Computed values

DFT-r2SCAN run on K4NaHg3F12 (Im-3m, No. 229) finished: magnetisation = 0.033 T, spin polarisation at Fermi level = -84 %
r2SCAN+U run on Mn2ScO6 (P-31m) finished: magnetisation = 0.63 T, spin polarisation at Fermi level = 100 %